Nb8Au [I4/mmm]
functional: vdW-DF2
atomic volume: 19 Å³ per atom

normal spinel MgGa2O4
functional: r²SCAN+D3(BJ)-ATM
atomic volume: 10 Å³ per atom

Rb3K2AgSb2 [R-3m]
functional: hybrid DFT (HSE06)
atomic volume: 40 Å³ per atom

ordered Mg0.25Hg0.75S [P-43m]
functional: rSCAN
atomic volume: 25 Å³ per atom